formula	space group	system	method	remark	result
Mo3InC2	P63/mmc	-	PET-OMat-S (machine-learned potential)	-	bulk modulus 175 GPa
tetragonal RuSi2	P4/mmm	-	r²SCAN	-	average volume per atom 14.3 Å3/atom
monoclinic Ir2Co5	C2/m	-	GGA-PBEsol	-	magnetic moment 0.67 Bohr magnetons per atom
tetragonal Be4CsP3	P4/mmm	-	RPA@r²SCAN	-	formation energy per atom -0.51 eV/atom
hexagonal Os6BSi2	P-62m	-	HSE	-	average volume per atom 12.5 Å3/atom
TiNb6C2N5	Imm2	-	HSE	-	calculated E_g 0.00 eV
monoclinic RuCo4Rh3	Cm	-	GGA-PBEsol	-	average volume per atom 12.0 Å3/atom
orthorhombic Mo3CAs	Cmcm	-	GGA-PBEsol	without LO-TO splitting	highest phonon wavenumber at q = 0 (without LO–TO splitting) 771 cm-1
tetragonal MgBeGe2As4	I-42m	-	PET-MAD-S 1.6 (machine-learned potential)	-	formation energy per atom -0.25 eV/atom
rhombohedral AlY3Te6	R-3	P = 4 GPa	r²SCAN	-	calculated E_g 0.46 eV
In6N4PAs	P3m1	-	GGA-PBEsol	-	lowest Γ-point phonon frequency excluding acoustic modes (imaginary reported as negative) 29.77 cm-1
tetragonal SbTeO	I4/mmm	-	GGA-PBEsol	-	average volume per atom 21.6 Å3/atom